Simulation summary

At the r2SCAN meta-GGA level, Nb₅Se₄ [I4/m] shows a percent expansion of the a axis for 1% volume expansion of 0.33 and a relative change in cell parameter c (%) for a relative volume change of 1% of 0.34.

According to r2SCAN meta-GGA, ordered Mg₀.₂₅Zn₀.₇₅O [Cm] has a percent expansion of the a axis for 1% volume expansion of 0.36, a relative change in lattice constant b (%) for a volume expansion of 1% of 0.31 and a relative change in cell parameter c (%) for a relative volume change of 1% of 0.32.